First-principles data

| formula | symmetry | case | functional | remark | isotropic ⁶⁹Ga hyperfine coupling a [MHz] | axial ⁶⁹Ga hyperfine coupling b (A∥ = a + 2b) [MHz] |
|---|---|---|---|---|---|---|
| wurtzite gallium nitride | - | Ca at the Ga position adjacent to Cd at the Ga position, charge +1, spin 3/2, about C1 symmetry, nucleus: Ga with 4 N at 1.92 to 1.96 Å, 1.96 Å from the atom with the most spin, the lower in isotropic coupling's size of 2 such | DD-PBE0 on HSE06 geometries | a state with opposed spins is lower; the ground state is unsure; the isotropic part lacks core polarization | -31.2 | 0.71 |
| β-gallium oxide | C2/m, No. 12 | C at the O position adjacent to Ge at the Ga position, charge 0, spin 1/2, on the Ga site with 4 O at a mean 1.84 Å and the O site with 3 Ga at a mean 1.87 Å, about C1 symmetry, nucleus: Ga with 1 C at 1.93 Å and 5 O at 1.97 to 2.20 Å, 1.93 Å from the atom with the most spin | hybrid DFT (HSE06) | the isotropic part lacks core polarization | -192 | 4.68 |